Formula; Symmetry; measured; Functional; Result
Si2GeC; Ama2; -; PBE; "density 3.728 g/cm³; mean distance to the nearest neighbour 1.970 Å; lattice constant a 3.412 Å; lattice constant b 10.19 Å; lattice constant c 7.218 Å; mean distance from Ge to its 4 nearest neighbours 2.295 Å"
Zn3MgSi4O12; C2; -; PBEsol; "density 3.107 g/cm³; mean distance to the nearest neighbour 1.688 Å; lattice constant a 10.88 Å; lattice constant b 10.90 Å; lattice constant c 5.476 Å; β of the conventional cell 120.2 °"
normal spinel SnMg2O4; Fd-3m; density 4.864 g/cm³ (spinel, X-ray density), a = 8.6 Å (H1_1 (spinel type), diffraction); PBE; "density 4.712 g/cm³; mean distance to the nearest neighbour 2.024 Å; lattice constant a 8.672 Å; mean distance from Mg to its 6 nearest neighbours 2.104 Å"
ZrGeSi4N8; Pm; -; PBEsol; "density 3.907 g/cm³; mean distance to the nearest neighbour 1.763 Å; lattice constant a 7.860 Å; lattice constant b 3.010 Å; lattice constant c 7.891 Å; β of the conventional cell 117.9 °"